We ran r2SCAN on an O atom (bonded to 4 Zn; 3.28 Å from the defect) at an O vacancy holding one H (charge +1; as H on metal; the missing O was bonded to 1 Ga and 3 Zn; nearest metals Ga at 1.9 Å, Zn at 2.1 Å, Zn at 2.7 Å, Ga at 2.8 Å and Zn at 3.1 Å) in a-GaZnO (Ga:Zn = 1:1) (remark: such values missed their lab check; a learned potential made the glass) and found that its ¹⁷O quadrupole coupling C_Q (eQV_zz/h) is -2.16 MHz and its η_Q is 0.55.
We ran HSE06 on r2SCAN geometries on an O atom (bonded to 2 In and 2 Zn at 1.98 to 2.25 Å) in amorphous In-Ga-Zn-O (In:Ga:Zn = 5:1:6) (quenched, defect-free, sample ID 7) (remark: such values missed their lab check; a learned potential made the glass) and found that its ¹⁷O quadrupole coupling C_Q (eQV_zz/h) is -1.44 MHz.